Simulation summary

Zr3SnO8 (P-43m) by DFT-r2SCAN => energy above hull (E_hull) 48 meV/atom, cohesive energy 6.81 eV/atom, D_calc 6.41 g/cm³, formation energy per atom including spin-orbit coupling -3.224 eV/atom